Simulation summary

triclinic MnCPH6Cl3 (space group P1) by r²SCAN+rVV10 → formation energy -0.7 eV per atom